First-principles data

formula & symmetry & system & measured & functional & remark & result \\
\hline
Al$_2$PAs & R3m & (11-20) surface plane, 9.9 Å thick layer & - & PBEsol & - & mean distance to the closest neighbouring atom 2.371 Å; slab thickness between the outermost nuclei 8.494 Å; minimum atomic pair distance r$_{min}$ 2.323 Å \\
SnSe$_2$ & I-42d & (110) surface plane, 13.4 Å thick layer & - & r2SCAN & - & VBM depth below vacuum 6.32 eV \\
PdNi & R-3m & (10-11) surface plane, 4.6 Å thick layer & - & MEAM (force field) & - & surface energy γ 1.57 J m⁻² \\
B2 CsI & - & - & formation enthalpy -348 kJ/mol, or -1.8 eV/atom (298 K) & PBEsol & doubtful: it includes the strain energy of another functional's geometry & ΔE$_f$ -1.69 eV per atom \\
ZnIn$_2$TeSe$_3$ & Cm & - & - & PBE & doubtful: it includes the strain energy of another functional's geometry & ΔE$_f$ -0.54 eV per atom \\
In3P2As & P3m1 & neutral In interstitial, 24-atom cell, from the pure elements & - & PBE & doubtful & E$_f$ 2.84 eV \\
TiAsCl & P3m1 & - & - & PBEsol & - & hole eff. mass (directional harmonic avg.) 1.534 m_0 \\
Fe2Co & Fmmm & (100) surface, 5.7 Å film & - & PBE & - & work function φ 4.03 eV \\
GeSi$_5$N$_8$ & I-4 & neutral vacant silicon site (site 2 of 2), supercell size: 28 atoms & - & PBE & - & net μ$_{spin}$ per cell 4 μ_B; highest spin moment of any atom 0.228 μ_B \\
NbWO$_4$ & F222 & - & - & r2SCAN & doubtful: it includes the strain energy of another functional's geometry & formation energy referenced to the I41/amd phases of NbO$_2$ and WO$_2$ -7.067 meV/atom \\
Li3AlGa2O6 & C2/m & - & - & PBEsol & - & a-axis lattice constant 8.618 Å; b 4.131 Å; cell length c 5.608 Å; volumetric mass density 4.848 g cm⁻³; mean distance to the closest neighbouring atom 1.884 Å; conventional-cell β 103.6 ° \\
CuInTe$_2$ & P3m1 & - & - & PET-MAD-S 1.6 (machine-learned potential) & without LO-TO splitting & highest phonon wavenumber at q = 0 (without LO–TO splitting) 195 1/cm \\
BiInS$_3$ & Cm & - & - & PBE+D3(BJ) & - & electron band mass 0.75 m_0 \\
InB3P2Sb2 & R3m & Cd substituting for In, 1 in 4 & - & PBE & - & a-axis lattice constant 3.684 Å; cell length c 37.39 Å; mean dopant–neighbour distance over the 3 closest atoms 2.479 Å; atomic volume change ΔΩ/Ω$_0$ -0.873 % \\
Ge5Sn2C5 & Pm & - & - & PET-OMat-S (machine-learned potential) & - & cell volume per atom 16.1 Å3/atom \\
Pt4GeSi3 & P21/m & Ag substituting for Pt (next to 2 Ge, 4 Pt and 4 Si), 6.25% Ag & - & PBEsol & - & density of states within about 0.4 eV of the Fermi energy 0.277 states/eV per atom \\
L10 NiCu & P4/mmm & Pt substituting for Ni, 25% Pt & - & LDA & doubtful: the average over energy may be far from the value at the Fermi level itself, and can even change the other way & density of states within about 0.4 eV of the Fermi energy 1.047 states/eV per atom \\
MoSiC$_2$ & P6$_3$mc & neutral vacant molybdenum site, 32-site supercell, all Δμ = 0 relative to the elemental phases & - & PBEsol & - & E$_f$ 2.77 eV \\
L12 Pd$_3$Au & - & neutral vacant palladium site, supercell size: 32 atoms & - & PBE & doubtful & density of states within about 0.4 eV of the Fermi energy 1.193 states/eV per atom \\
Ge$_2$CO$_2$ & I-4m2 & - & - & PBE+D3(BJ) & - & bulk modulus B$_0$ 66 GPa \\
rutile-type WO$_2$ & - & (100) surface plane, 7.5 Å thick layer & - & PBEsol & doubtful: it includes the strain energy of another functional's geometry & surface energy γ 1.80 J m⁻² \\
GaAl2Sb3 & Imm2 & (010) surface, 6.6 Å film & - & HSE06@PBE & - & EA 4.42 eV \\
fcc Rh & - & - & - & AM05 & - & density of states within about 0.4 eV of the Fermi energy 1.347 states/eV per atom \\
CoAgAl$_2$ & P4/mmm & - & - & MACE-MPA-0 (machine-learned potential) & without LO-TO splitting & highest phonon wavenumber at q = 0 (without LO–TO splitting) 344 1/cm \\